We ran DD-r2SCANH on Al1 Bi1 Li1 O6 Sc1 [R3, rhombohedral] (under uniaxial strain of +3% in the [1-100] direction) and found that its computed band gap is 3.39 eV.
When Cu3 La2 Si1 [Pmm2, orthorhombic] is calculated with DFT (PBEsol) (remark: without LO-TO splitting), the highest optical phonon frequency at Γ is 334 1/cm.
We ran r2SCAN meta-GGA on lead sulphide [P21/m, monoclinic] and found that its shortest bond length from S to its first coordination sphere is 2.699 Å and its maximum first-shell bond length around sulfur is 3.333 Å.
We ran TM on chalcopyrite-type CuPN2 (under uniaxial strain of +1.6% in the [001] direction) and found that its computed minimum direct band gap is 2.099 eV.
When Ir1 Li1 Nb1 [P-62m, hexagonal] is calculated with SG4 (remark: doubtful), the DOS within ~0.2 eV of EF is 0.777 states/eV per atom.
We ran MS-PBEl on BaAuGa2Si [I4mm] and found that its DOS within ~0.2 eV of EF is 0.404 states/eV per atom.
We ran CHGNet 0.3.0 (machine-learned potential) on Cr3 Ge1 [Pm-3n, cubic] (ε_biax = -3% in the (111) plane) and found that its cell volume per atom is 11.9 Å^3/atom.
We ran PET-OMAD-S (machine-learned potential) on Cs2BaCa2Se4 [C2/m] and found that its Debye temperature ΘD from the average sound velocity is 141.3 K.
We ran MACE-MPA-0 (machine-learned potential) on Co1 Ni3 Sc6 Zn2 [I4mm, tetragonal] and found that its minimum optical phonon frequency ω_min at the Γ point (imaginary modes negative) is 69.14 1/cm.
We ran rVV10 on I2 O2 Pb2 Sr1 [C2/m, monoclinic] (ε_biax = +1% in the (001) plane) and found that its cell volume per atom is 29.2 Å^3/atom.
When Mg2Zn3Te5 [I-4m2] (+1.5% uniaxial strain along [110]) is calculated with DFT (PBEsol), the cell volume per atom is 30.1 Å^3/atom.
We ran r2SCAN meta-GGA on Cd2 Ge1 Te4 [I-4, tetragonal] (remark: without LO-TO splitting) and found that its highest optical phonon frequency at Γ is 232 1/cm.
We ran HSE06 hybrid DFT on Br2 Cd1 Cl2 I2 Ir1 Rb1 [P1, triclinic] and found that its computed band gap is 3.08 eV.
When Li1 Mg1 N3 O6 [R3m, rhombohedral] is calculated with r2SCAN meta-GGA, the static dielectric constant ε0 is 5.2.
We ran SevenNet-0+D3(BJ) (machine-learned potential) on Bi2 Sb1 Sc1 Se2 Te4 [Pm, monoclinic] and found that its Hill-averaged shear modulus GH is 9.98 GPa, its VRH Young's modulus is 27.34 GPa, its maximum zone-centre phonon frequency ω_max of the modelled cell is 185.4 1/cm, its mixing energy relative to ScSb3Se2Te4 and ScBi3Se2Te4 in the Pm structure is 1.295 meV per atom and its isotropic Poisson ratio (VRH) is 0.370.
We ran G0W0+BSE on Ga1 O1 P1 S3 [P1, triclinic] (under uniaxial strain of -2.4% in the [001] direction) and found that its EB of the lowest-lying direct exciton is 0.587 eV, its energy of the first bright exciton is 4.760 eV and its refractive index at λ = 589 nm from the Bethe–Salpeter equation is 2.239.